DFT results

Q: What does LAK give for Sb substituting for Ge in GeSi3 (space group C2) (25% Sb)?
A: The near-Fermi-level density of states (DOS, window half-width ≈ 0.4 eV) is 0.203 states/eV per atom.

Q: What does PBE give for cubic ordered Zn0.75Cd0.25Te (space group Pm-3m)?
A: The near-Fermi-level density of states (DOS, window half-width ≈ 0.4 eV) is 0.404 states/eV per atom.

Q: What does optB86b-vdW give for a Cl substitutional on Te (site 2 of 2) in rhombohedral In4Te3 (space group R-3m) (16.7% Cl)?
A: The near-Fermi-level density of states (DOS, window half-width ≈ 0.4 eV) is 0.363 states/eV per atom.

Task: estimate the revPBE+D3(BJ) result for EuGe2-type CaSi2 (space group P-3m1).
Answer: near-Fermi-level density of states (DOS, window half-width ≈ 0.4 eV) 0.181 states/eV per atom

Task: estimate the PBE result for an O substitutional on C (next to 4 Hf and 2 Ta) in tetragonal C3HfTa2 (space group I4/mmm) (1 in 15).
Answer: near-Fermi-level density of states (DOS, window half-width ≈ 0.4 eV) 0.276 states/eV per atom

Q: What does PBEsol give for a Bi substitutional on Hf (site 2 of 2) in orthorhombic ordered Hf0.75Zr0.25N (space group Imm2) (6.67% Bi)?
A: The near-Fermi-level density of states (DOS, window half-width ≈ 0.4 eV) is 0.236 states/eV per atom.

Task: estimate the LDA result for a C substitutional on N (site 1 of 2) in hexagonal Cr2N (1 in 9).
Answer: near-Fermi-level density of states (DOS, window half-width ≈ 0.4 eV) 1.031 states/eV per atom

Task: estimate the PBE result for the neutral N interstitial in orthorhombic AlCuTi2 (space group Pmmm) (32-atom cell).
Answer: near-Fermi-level density of states (DOS, window half-width ≈ 0.4 eV) 0.911 states/eV per atom

Q: What does r2SCAN give for orthorhombic Au2P2Si (space group Cmcm)?
A: The near-Fermi-level density of states (DOS, window half-width ≈ 0.4 eV) is 0.323 states/eV per atom.

Task: estimate the r2SCAN+rVV10 result for trigonal Pt3Se5Te (space group P3m1).
Answer: near-Fermi-level density of states (DOS, window half-width ≈ 0.4 eV) 0.257 states/eV per atom

Q: What does AM05 give for Nb?
A: The near-Fermi-level density of states (DOS, window half-width ≈ 0.4 eV) is 1.329 states/eV per atom.

Q: What does PBE give for a neutral As vacancy defect in trigonal AsGa2N (space group P3m1) (36-atom cell)?
A: The near-Fermi-level density of states (DOS, window half-width ≈ 0.4 eV) is 0.138 states/eV per atom.

Task: estimate the PBEsol result for monoclinic CHf2N (space group P2/m).
Answer: near-Fermi-level density of states (DOS, window half-width ≈ 0.4 eV) 0.226 states/eV per atom

Task: estimate the LDA result for monoclinic CoNi4Si4Ti3 (space group Pm).
Answer: near-Fermi-level density of states (DOS, window half-width ≈ 0.4 eV) 0.741 states/eV per atom

Task: estimate the PBEsol result for a Bi substitutional on Pb in rhombohedral Ge2PbSi (space group R3m) (1 in 7).
Answer: near-Fermi-level density of states (DOS, window half-width ≈ 0.4 eV) 0.205 states/eV per atom

Task: estimate the r2SCAN result for a Zr substitutional on Hf (3-fold site) in epsilon-Hf3N2 (1 in 21).
Answer: near-Fermi-level density of states (DOS, window half-width ≈ 0.4 eV) 0.305 states/eV per atom

Q: What does revTPSS give for neutral antisite Si on the C sublattice (next to 4 Si) in trigonal C2SiW (space group P3m1) (32-atom cell)?
A: The near-Fermi-level density of states (DOS, window half-width ≈ 0.4 eV) is 0.311 states/eV per atom.

Task: estimate the PBE result for a neutral Sn vacancy defect in monoclinic ordered Sn0.2Ge0.8 (space group Cm) (30-atom cell).
Answer: near-Fermi-level density of states (DOS, window half-width ≈ 0.4 eV) 0.247 states/eV per atom

Q: What does PBE give for violarite (FeNi2S4) (space group Fd-3m)?
A: The near-Fermi-level density of states (DOS, window half-width ≈ 0.4 eV) is 0.546 states/eV per atom.

Q: What does LDA give for a B substitutional on N in tetragonal CaN2 (space group I4/mmm) (1 in 16)?
A: The near-Fermi-level density of states (DOS, window half-width ≈ 0.4 eV) is 0.450 states/eV per atom.

Q: What does rVV10 give for a Sb substitutional on Ge in monoclinic GeHfSi3Ti (space group C2) (25% Sb)?
A: The near-Fermi-level density of states (DOS, window half-width ≈ 0.4 eV) is 0.322 states/eV per atom.

Q: What does LDA give for cubic Al4As3N (space group Pm-3m) (remark: doubtful)?
A: The near-Fermi-level density of states (DOS, window half-width ≈ 0.4 eV) is 0.294 states/eV per atom.

Q: What does PBE+D3(BJ) give for an As substitutional on S (next to 3 Nb) in trigonal NbS2Se2W (space group P3m1) (1 in 8)?
A: The near-Fermi-level density of states (DOS, window half-width ≈ 0.4 eV) is 0.416 states/eV per atom.

Task: estimate the r2SCAN result for monoclinic C2Si3 (space group Cm).
Answer: near-Fermi-level density of states (DOS, window half-width ≈ 0.4 eV) 0.108 states/eV per atom